Calculated properties

r2SCAN with HSE06 band edges gives B substituting for Ga (B_Ga) in zinc indium gallium oxide (ZnInGaO4) (R3m) (using elemental reference phases for the atomic chemical potentials) (remark: not checked against measurements) a formation energy with Fermi level in mid gap of 0.79 eV and a most stable charge with Fermi level in mid gap of 0.00 e.